crystal  symmetry  case  theory  remark  metastable (4+/3+) CTL above the VBM [eV]
wurtzite GaN  P63mc  S on N's site next to interstitial N  r²SCAN  S_N–N_i(+4) has rearranged away from the named sites; S_N–N_i(+4) may not be converged  -0.16